Simulation summary

## Zn2HgS2Se (space group P3m1), (11-20) slab, 4.0 Å slab
SCAN+rVV10 results
E_vac − E_VBM: 6.11 eV

## ReWTaS6 (space group Cm), sheet, 2-layer
r2SCAN meta-GGA results
remark: doubtful
E_vac − E_VBM: 5.45 eV

## InBi3Se6 (space group Cmc21), (1 0 0) slab, 11.5 Å slab
HSE12s results
E_vac − E_VBM: 5.65 eV

## CsHO (space group Pnma), (1 0 0) slab, 6.6 Å slab
r2SCAN+rVV10 results
E_vac − E_VBM: 3.78 eV